DFT results

Formula  Symmetry  Method  Average Bader charge of La [e]  Average Bader charge of Pt [e]  Average Bader charge of Cu [e]
LaPt₂Cu₃  Cmmm  r²SCAN  1.68  -0.88  0.03